First-principles data

When the band of the bend of SiH bonded to two Cl and N (mixed with the symmetric Si-N stretch of NH bonded to two Si; skeletal bend at SiH bonded to two Cl and N; the lower in wavenumber of 2 such; one mode per cell) at the reacting site after the step N-H* + SiHCl3 → N-SiHCl2* + HCl on β-Si3N4(0001) with surface densities of 6.0 nm⁻² for NH2 and 6.0 nm⁻² for NH (1.5 nm² cell) is calculated with PBEsol (remark: not checked against measurements; the product may have lower forms; rough, from few k-points), the absolute IR intensity A per cell (E ∥ surface, both directions summed) is 180 km/mol.
We ran rev-vdW-DF2 on the band of the O-H stretch of hydrogen-bonded OH bonded to Si (one mode per cell) at the reacting site after the step O-H* + O-MoOCl3* → (O)2MoOCl2* + HCl (earlier: MoOCl4 binds at O-H and loses Cl as HCl) on amorphous SiO2 with a surface OH density of 4.1 nm⁻² (1.5 nm² cell) (remark: not checked against measurements; one small patch, and a learned potential made the glass; the product may have lower forms) and found that its IR intensity per cell with the field normal to the surface is 13 km/mol.
We ran r2SCAN+rVV10 on the band of the Si-Cl stretch of Cl bonded to Si (one mode per cell) at the reacting site before the step Cl* + H* → HCl(g) (with one atom from each of two neighbouring top atoms that aren't dimerised (SiH-Cl and SiH-H); each site atom also has an outer H) on otherwise H-terminated Si(001)-2×1 (2.4 nm² cell) (remark: not checked against measurements) and found that its IR intensity per cell with the field normal to the surface is 25 km/mol.
When the band of the bend of OH bonded to two Al (the higher in wavenumber of 2 such; one mode per cell) at the reacting site after the step O-H* + RuCp2 → O-Ru(C5H5)* + CpH on surface-hydroxylated α-Al2O3(0001) with bridge-bonded OH at an areal density of 15.3 nm⁻² (1.4 nm² cell) is calculated with PBEsol (remark: not checked against measurements; the product may have lower forms; less sure, as it couples to atoms that were held), the IR intensity per cell with the field normal to the surface is 3.6 km/mol.